Computed values

## (100)-oriented orthorhombic La2Pd2Cu surface [No. 71], 6.8 Å thick film
HISS+SOC results
DOS near EF (about ±0.2 eV): 0.677 states/eV per atom

## (110)-oriented cubic MgPtPdAl surface [No. 216], 8.7 Å thick film
r2SCAN+SOC results
DOS near EF (about ±0.2 eV): 0.351 states/eV per atom

## CaScTaIr2 [I-4m2]
PBEsol results
DOS near EF (about ±0.2 eV): 0.699 states/eV per atom
Voigt–Reuss–Hill shear modulus: 36.07 GPa
Hill Young's modulus EH: 99.37 GPa
C11: 163.7 GPa
C12: 120.3 GPa
C13: 110.3 GPa

## (100)-oriented orthorhombic Ti2ZnAl3 surface [No. 65], 7.7 Å thick film
HSE06 results
DOS near EF (about ±0.2 eV): 0.334 states/eV per atom

## tetragonal MnFe4Al3 [No. 123]
PBEsol results
remark: doubtful
DOS near EF (about ±0.2 eV): 1.047 states/eV per atom
spin polarization around the Fermi energy: -6.68 %

## CoPdNi5 [R3m], (11-20) surface, 5.0 Å film
PBEsol results
DOS near EF (about ±0.2 eV): 1.729 states/eV per atom
spin polarization around the Fermi energy: -79.46 %
largest local magnetic moment (spin contribution): 1.932 μ_B

## MgZrRh [P4/nmm], (100) surface, 13.0 Å film
LDA results
DOS near EF (about ±0.2 eV): 0.659 states/eV per atom

## (110)-oriented cubic SrLaCoH6 surface [No. 216], 7.7 Å thick film
r2SCAN results
DOS near EF (about ±0.2 eV): 0.191 states/eV per atom
spin polarization around the Fermi energy: 98.88 %
largest local magnetic moment (spin contribution): 1.324 μ_B

## (100)-oriented tetragonal Ta2NbMo5 surface [No. 139], 9.0 Å thick film
HSE06 results
DOS near EF (about ±0.2 eV): 0.614 states/eV per atom

## (100)-oriented tetragonal TaRh2Al surface [No. 139], 6.1 Å thick film
mBEEF results
DOS near EF (about ±0.2 eV): 0.825 states/eV per atom

## (100)-oriented orthorhombic W7Ag surface [No. 65], 6.3 Å thick film
PBEsol results
DOS near EF (about ±0.2 eV): 0.817 states/eV per atom

## Mg4PtPdGe2 [P-6m2]
PBEsol results
DOS near EF (about ±0.2 eV): 0.243 states/eV per atom
Voigt–Reuss–Hill shear modulus: 49.25 GPa
Hill Young's modulus EH: 125.0 GPa
C11: 184.2 GPa
C12: 95.73 GPa
C13: 31.57 GPa

## Pd3Cu [P63/mmc], (0001) surface, 4.4 Å film
r2SCAN+SOC results
remark: doubtful
DOS near EF (about ±0.2 eV): 1.262 states/eV per atom

## (100)-oriented tetragonal SrNi2P2 surface [No. 139], 15.6 Å thick film
HISS results
DOS near EF (about ±0.2 eV): 0.414 states/eV per atom

## LaRhSn3 [I4mm], (100) surface, 9.5 Å film
PBEsol results
DOS near EF (about ±0.2 eV): 0.489 states/eV per atom

## (110)-oriented tetragonal ZrNi5Al4 surface [No. 123], 8.2 Å thick film
r2SCAN results
DOS near EF (about ±0.2 eV): 0.617 states/eV per atom

## (110)-oriented tetragonal Pd4Au4Bi surface [No. 139], 12.3 Å thick film
r2SCAN+SOC results
DOS near EF (about ±0.2 eV): 0.374 states/eV per atom

## orthorhombic ScZr7 [No. 71]
PBEsol results
DOS near EF (about ±0.2 eV): 0.796 states/eV per atom
Voigt–Reuss–Hill shear modulus: 43.00 GPa
Hill Young's modulus EH: 111.1 GPa
Poisson's ratio from the Hill-averaged bulk and shear moduli: 0.292
polycrystalline longitudinal sound velocity: 4.818 km s⁻¹
speed of sound (shear waves, polycrystal): 2.611 km s⁻¹

## (101)-oriented tetragonal Y3Rh2Ag surface [No. 123], 9.7 Å thick film
PBEsol results
DOS near EF (about ±0.2 eV): 0.817 states/eV per atom

## (110)-oriented tetragonal VRh2Ga surface [No. 123], 7.9 Å thick film
HSE06 results
DOS near EF (about ±0.2 eV): 0.561 states/eV per atom

## (100)-oriented orthorhombic Ca2MgNi2 surface [No. 71], 8.3 Å thick film
vdW-DF-cx results
DOS near EF (about ±0.2 eV): 0.626 states/eV per atom

## (110)-oriented tetragonal Ga8Sn surface [No. 139], 18.4 Å thick film
PBEsol results
remark: doubtful
DOS near EF (about ±0.2 eV): 0.423 states/eV per atom

## rhombohedral NiSnBi [No. 166]
r2SCAN results
DOS near EF (about ±0.2 eV): 0.340 states/eV per atom

## tetragonal Y5Ag [No. 123]
r2SCAN+rVV10 results
DOS near EF (about ±0.2 eV): 1.511 states/eV per atom